First-principles data

## hexagonal SnGe(10$\bar{1}$0) surface (space group P6$_3$/mmc), 11.2 Å slab, dangling bonds saturated with H
optB88-vdW results
electron affinity χ: 3.9 eV

## monoclinic BaCuBiSe$_3$(0 1 0) surface (space group P2$_1$/m), 8.3 Å thick
r2SCAN results
electron affinity χ: 3.2 eV

## monoclinic ZnGePAs(0 1 0) surface (space group Cc), 7.8 Å thick
PBEsol results
electron affinity χ: 4.6 eV

## rhombohedral InGa$_4$P$_5$(11$\bar{2}$0) surface (space group R3m), 5.9 Å thick
PBEsol results
electron affinity χ: 5.0 eV

## ZnO (space group Pnma), (100) surface, 19.8 Å film
LDA results
electron affinity χ: 5.3 eV
expt.: ZnO (P63mc): electron affinity = 4.3 eV (quoted as conduction band energy)

## cubic SrAuP(0 0 1) surface (space group P2$_1$3), 9.8 Å thick
r2SCAN results
electron affinity χ: 3.5 eV

## HgZnTe2 (space group I-42d), (110) surface, 8.9 Å film
HSE06 results
electron affinity χ: 3.7 eV

## rhombohedral SnGeSeTe(11$\bar{2}$0) surface (space group R3m), 6.3 Å thick
PBEsol results
electron affinity χ: 4.2 eV

## Sr$_2$ZnO$_2$I$_2$, O-site N (NO) in a sheet, substituted fraction x = 1/8
HSE06 results
electron affinity χ: 4.6 eV

## MgCuAs, (11$\bar{2}$0)-oriented slab, thickness ≈ 8 Å, indices referred to the ordered cell
PBEsol results
electron affinity χ: 4.2 eV

## tetragonal Cd$_5$Se$_4$Te(1 0 0) surface (space group I$\bar{4}$), 19.5 Å thick
GAM results
electron affinity χ: 4.8 eV

## trigonal InAlAs$_2$(11$\bar{2}$0) surface (space group P3m1), 4.1 Å thick
HSE06 results
electron affinity χ: 3.4 eV

## germanium(II) telluride, Te-site Se (SeTe) in a sheet, 6.25% Se doping
HISS+SOC results
remark: doubtful: differences from other cells or methods may come from unequal k-meshes, smearings or other settings
electron affinity χ: 3.4 eV

## trigonal Zn$_3$S$_2$Te(11$\bar{2}$0) surface (space group P3m1), 5.9 Å thick
optB88-vdW results
electron affinity χ: 3.6 eV

## SiAs2, neutral As vacancy (site 3 of 4) in a sheet, 48-atom cell
HISS results
electron affinity χ: 5.0 eV

## rhombohedral Mg$_2$Cd$_3$S$_5$(11$\bar{2}$0) surface (space group R$\bar{3}$m), 7.5 Å thick
HSE06 results
electron affinity χ: 4.1 eV

## tetragonal Zr$_2$N$_2$O(1 0 0) surface (space group I4/mmm), 10.0 Å thick
r2SCAN+rVV10 results
electron affinity χ: 2.4 eV

## trigonal SrCu$_2$Se$_2$(11$\bar{2}$0) surface (space group P$\bar{3}$m1), 4.1 Å thick
rev-vdW-DF2 results
electron affinity χ: 3.0 eV

## tetragonal Cs$_2$GeCl$_5$Br(1 0 0) surface (space group I4mm), 14.7 Å thick
PBEsol results
electron affinity χ: 4.9 eV

## trigonal Cd$_3$ZnS$_2$Te$_2$(11$\bar{2}$0) surface (space group P3m1), 4.3 Å thick
PBEsol+D3(BJ) results
electron affinity χ: 3.3 eV

## rhombohedral Tl$_2$MnSnCl$_6$(11$\bar{2}$0) surface (space group R$\bar{3}$), 11.1 Å thick
r2SCAN results
remark: not the ground state
electron affinity χ: 3.3 eV

## trigonal Na$_2$SrO$_2$(11$\bar{2}$0) surface (space group P$\bar{3}$m1), 11.2 Å thick
r2SCAN results
electron affinity χ: 1.3 eV

## orthorhombic dilithium oxide(0 0 1) surface (space group Pnma), 14.6 Å thick
HSE12s results
electron affinity χ: 0.9 eV

## monoclinic NbS$_2$Br$_2$ (space group C2/m), two-dimensional crystal, layer number N = 1
LDA results
electron affinity χ: 4.2 eV